DFT results

the gas-phase dissociation SiCl(NMe2)⁺ → SiCl + NMe2⁺ was studied in ωB97M-V//ωB97X-D3(BJ) (remark: not checked against measurements; a ground state's spin is unsure; the ion is taken intact, though it has a lower isomer), where its fragmentation energy at 0 K equals 4.25 eV.